Computed values

Ca on In's site in bixbyite In2O3 (Ia-3) (charge 0, spin 1/2, on the In site with 6 O at a mean 2.18 Å, about C1 symmetry, nucleus: In with 6 O at 2.12 to 2.24 Å, 2.23 Å from the atom with the most spin) was studied in DD-PBE0 on HSE06 geometries (remark: a lower, rearranged state exists; the isotropic part lacks core polarization), where its isotropic ¹¹⁵In hyperfine coupling a equals -68.7 MHz and its axial ¹¹⁵In hyperfine coupling b (A∥ = a + 2b) equals -2.81 MHz.